amorphous InGaZnO4 of low density (5.24 g/cm³), O atom (bonded to 1 In and 2 Ga at 1.82 to 2.05 Å), defect-free, quenched sample 5 / r2SCAN (remark: such values missed their lab check; a learned potential made the glass) / ¹⁷O quadrupolar coupling constant C_Q 5.05 MHz / η_Q 0.21